First-principles data

compound, space group, case, theory, remark, surface energy [J/m^2]
Zr3FeN, Cmcm, "(110) surface, 9.3 Å film", HSE06 hybrid DFT, doubtful: it includes the strain energy of another functional's geometry, 2.22
Al₄CuAg₂, No. 44, "(010) face, film thickness 5.8 Å", HSE06 hybrid DFT, doubtful: it includes the strain energy of another functional's geometry, 1.05
RuMoHf₂, No. 123, "(110) face, film thickness 11.4 Å", DFT-LDA, doubtful: it includes the strain energy of another functional's geometry, 2.66
MoSi₃C₄, No. 8, "(010) face, film thickness 7.7 Å", PET-OMat-S (machine-learned potential), -, 2.06
Ti2Ru4PtAl3, R3m, "(11-20) surface, 8.5 Å film", HSE06 hybrid DFT, doubtful: it includes the strain energy of another functional's geometry, 2.72
MgLaCuP2, P3m1, "(11-20) surface, 6.2 Å film", r2SCAN meta-GGA, -, 1.04
KCl₃, No. 2, "(001) face, film thickness 22.8 Å", MACE-MPA-0 (machine-learned potential), -, 0.01
Sb₃Te₂Se₂, No. 12, "(110) face, film thickness 12.2 Å", PET-OMAD-S (machine-learned potential), -, 0.27
Y2Ga3Al3, R-3m, "(0001) surface, 9.3 Å film", r2SCAN+rVV10, doubtful: it includes the strain energy of another functional's geometry, 1.25
inverse trirutile Cr2WO6, P42/mnm, "(100) surface, 4.6 Å film", DFT (PBEsol), not the ground state, 1.29
YAuSi, P-6m2, "(11-20) surface, 10.7 Å film", HSE06 hybrid DFT, doubtful: it includes the strain energy of another functional's geometry, 1.50
WZrMn₂O₈, No. 65, "(010) face, film thickness 7.0 Å", r2SCAN+rVV10, not the ground state, 0.49
GaIrFeHf, No. 216, "(110) face, film thickness 8.7 Å", r2SCAN meta-GGA, -, 1.93
VNb₂HfC₄, No. 139, "(100) face, film thickness 6.6 Å", optPBE-vdW, doubtful: it includes the strain energy of another functional's geometry, 1.56
RuLa₂Ca, No. 12, "(100) face, film thickness 18.8 Å", DFT (PBEsol), -, 0.48
Cu₂Pt, No. 141, "(001) face, film thickness 16.7 Å", HSE06 hybrid DFT, doubtful: it includes the strain energy of another functional's geometry, 1.71